Calculated properties

Crystal; Space group; Case; Functional; Remark; Result
Mg2Zn2CdO5; Imm2; -; r²SCAN+D4; doubtful; hole eff. mass (directional harmonic avg.) 0.818 m0
Mg2Rh6C(111); Fm-3m; film 9.0 angstroms in thickness; vdW-DF2; -; calculated E_gap 0.00 eV
LaAl3O6(001); C2/c; film 10.9 angstroms in thickness; HISS; -; calculated E_gap 5.83 eV
GaAl5P6; P31m; Zn dopant on an Al site (Zn_Al) (site 1 of 2), 1 of 15 replaced; PBEsol; -; "calculated max. energy gap near EF 1.519 eV; calculated energy separation between the highest filled and lowest empty states 0.000 eV"
Y2IrIn; P4/mmm; Cd dopant on an In site (Cd_In), 1 of 8 replaced; r²SCAN+SOC; -; DOS within ~0.4 eV of EF 0.530 states/eV per atom
Ba2CaB2S6(100); C2/m; film 14.9 angstroms in thickness; r2SCAN; -; calculated min. direct gap 2.417 eV
Sc4ZrCu; P4/mmm; Ni dopant on a Cu site (Ni_Cu), 1 of 4 replaced; r2SCAN; -; "a 3.192 angstrom; c-axis lattice parameter 12.98 angstrom; avg. dopant–NN distance (8 neighbors) 2.744 angstrom; volumetric strain based on volume per atom -0.388 %"
Pb4AsI5; P-1; neutral antisite Pb on the I sublattice (Pb_I) (site 1 of 3), 30-atom supercell; r2SCAN; -; "mean radial shift ⟨Δr⟩ of the defect's first neighbours (negative if inward) -0.100 angstrom; largest displacement of a host atom 0.158 angstrom"
FrSnAs; P63mc; (10-10) surface, 3.7 Å film; r2SCAN; -; calculated E_gap 0.52 eV
HfPdSi(001); Pnma; film 15.1 angstroms in thickness; r2SCAN; -; work function 3.81 eV
RhNi4Al5; P4/mmm; -; PBEsol; -; "C33 233.4 GPa; C44 125.5 GPa; polycrystalline Poisson's ratio ν (Hill average) 0.302; polycrystalline longitudinal sound velocity 6.670 km s⁻¹; polycrystalline transverse sound velocity 3.555 km s⁻¹; elastic-constant Debye temperature TD 515.9 K"
Y4AuGaO; P21/m; neutral vacant Au site (Va_Au), 28-atom supercell; HSE06; -; DOS within ~0.4 eV of EF 0.352 states/eV per atom
W4Mo3; R3m; neutral vacant W site (Va_W) (next to 1 Mo and 7 W), 28-atom supercell, Mo-rich conditions; PBEsol; -; E_f 3.44 eV
ordered NaNbSe1.5S0.5; P3m1; neutral vacant Na site (Va_Na) (next to 3 S and 3 Se), 32-site supercell, all Δμ = 0 relative to the elemental phases; MACE-MPA-0 (machine-learned potential); -; E_f 1.08 eV
Sr3Pt4Zn4; Immm; neutral Zn-on-Pt antisite (3-fold site), 33-atom cell; HSE06; -; DOS within ~0.4 eV of EF 0.303 states/eV per atom
VTa4NbC6; P3m1; neutral vacant Nb site (Va_Nb), 48-atom supercell; r2SCAN; -; "mean radial shift ⟨Δr⟩ of the defect's first neighbours (negative if inward) 0.039 angstrom; largest displacement of a host atom 0.126 angstrom"